[transition-state theory on RPBE with PBEsol's prefactor] isolated Hf adatom at the B-type step (triangular microfacet) on Ru(0001) (remark: the same calculation in r2SCAN+rVV10 missed its lab check on barriers; the prefactor is assumed, and may be tenfold off): step-edge exchange rate per path for adatom descent at 25 °C = 31 s⁻¹, step-edge exchange rate per path for adatom descent at 100 °C = 4500 s⁻¹, step-edge exchange rate per path for adatom descent at 250 °C = 1.3e+06 s⁻¹, step-edge exchange rate per path for adatom descent at 400 °C = 3.1e+07 s⁻¹
[transition-state theory on RPBE with PBEsol's prefactor] W monomer at an A step (square microfacet) on Rh(111) (remark: the same calculation in r2SCAN+rVV10 missed its lab check on barriers; the adatom is metastable, as it's lower once it enters or rearranges the surface; the prefactor is assumed, and may be tenfold off): step-edge exchange rate per path for adatom descent at 25 °C = 1.9e+09 s⁻¹, step-edge exchange rate per path for adatom descent at 100 °C = 8.2e+09 s⁻¹, step-edge exchange rate per path for adatom descent at 250 °C = 4.4e+10 s⁻¹, step-edge exchange rate per path for adatom descent at 400 °C = 1.1e+11 s⁻¹
[transition-state theory on PBEsol] Fe monomer at an A step (square microfacet) on Pd(111) (remark: the same calculation in r2SCAN+rVV10 missed its lab check on barriers; the adatom is metastable, as it's lower once it enters or rearranges the surface; the prefactor is assumed, and may be tenfold off): step-edge exchange rate per path for adatom descent at 25 °C = 3.6e+10 s⁻¹, step-edge exchange rate per path for adatom descent at 100 °C = 8.9e+10 s⁻¹
[transition-state theory on r²SCAN+rVV10] single Co atom adsorbed at a close-packed step of Au(100) (remark: this method missed its lab check on barriers; the prefactor is assumed, and may be tenfold off): step-edge exchange rate per path for adatom descent at 25 °C = 1.1e+07 s⁻¹, step-edge exchange rate per path for adatom descent at 100 °C = 1.5e+08 s⁻¹, step-edge exchange rate per path for adatom descent at 250 °C = 2.9e+09 s⁻¹, step-edge exchange rate per path for adatom descent at 400 °C = 1.5e+10 s⁻¹
[transition-state theory on RPBE with r²SCAN+rVV10's prefactor] isolated Sn adatom at the B-type step (triangular microfacet) on Zn(0001) (remark: the same calculation in r2SCAN+rVV10 missed its lab check on barriers; the prefactor is assumed, and may be tenfold off): step-edge exchange rate per path for adatom descent at 25 °C = 5.7e+06 s⁻¹, step-edge exchange rate per path for adatom descent at 100 °C = 6.9e+07 s⁻¹, step-edge exchange rate per path for adatom descent at 250 °C = 1.2e+09 s⁻¹, step-edge exchange rate per path for adatom descent at 400 °C = 5.7e+09 s⁻¹